DFT results

| formula | system | method | remark | isotropic ⁹³Nb hyperfine coupling a [MHz] |
|---|---|---|---|---|
| m-HfO2 | indium substituting for hafnium adjacent to niobium substituting for hafnium (InHf–NbHf), charge -1, spin 1/2, about C1 symmetry, nucleus: Nb with 7 O at 1.94 to 2.27 Å, part of the defect and with the most spin | PBEsol on HSE06 geometries | transition-metal guests' couplings missed their lab check; much of the isotropic part may be the PAW potential's error; the PAW potential put a test molecule's isotropic part far off; the orbital term is left out, and may be large | -132 |